DFT results

compound	case	theory	remark	result
3-atom silver cluster adsorbed on the α-cristobalite SiO₂(101) surface bearing 2.4 trimethylsiloxy and 2.4 OH groups per nm²	lowest-energy structure found, unreacted with the surface	GGA-PBEsol	the same calculation in r2SCAN+rVV10 missed its lab check; an atom lies within the surface; may include a change of the surface itself	binding energy per atom against isolated adatoms (positive if bound) 1.07 eV; energy to detach one atom as an isolated adatom 1.07 eV
Re_5 on clean C54 TiSi₂(001)	lowest-energy structure found, unreacted with the surface	r2SCAN+rVV10	this method missed its lab check; rests on an intact structure that is metastable against reacting with the surface; the thin slab distorts; the surface is metastable, as it has a lower form	binding energy per atom against isolated adatoms (positive if bound) 0.87 eV; energy to detach one atom as an isolated adatom 0.62 eV; energy per atom relative to the bulk metal 1.48 eV; binding energy per atom against free atoms (positive if bound) 6.48 eV; energy to split into adsorbed clusters of 3 and 2 atoms 2.18 eV
Ti_4 on bare Si(100)-p(2×2) with tilted (buckled) dimers	lowest-energy structure found, unreacted with the surface	r2SCAN+rVV10	this method missed its lab check; may include a change of the surface itself; an atom lies within the surface; the intact adatom is only metastable; a much lower form may have been missed; the flat form isn't level	binding energy per atom against isolated adatoms (positive if bound) -0.12 eV
a 4-atom In cluster on β-Si3N4(10-10) with 4.5 NH2 and 4.5 NH per nm²	lowest form found, unreacted with the surface	HSE06+D3(BJ)//r2SCAN+rVV10	the same calculation in r2SCAN+rVV10 missed its lab check	binding energy per atom against isolated adatoms (positive if bound) 0.76 eV; binding energy per atom against free atoms (positive if bound) 1.82 eV; energy to split into adsorbed clusters of 2 and 2 atoms 1.84 eV
a 6-atom Co cluster on bare cubic TaN(100), distorted	lowest form found, unreacted with the surface	r2SCAN+rVV10	this method missed its lab check; the intact adatom is only metastable; the slab's magnetism may be an artefact; a soft, vacancy-free slab, unlike the real crystal	binding energy per atom against isolated adatoms (positive if bound) 0.85 eV; energy to detach one atom as an isolated adatom 1.09 eV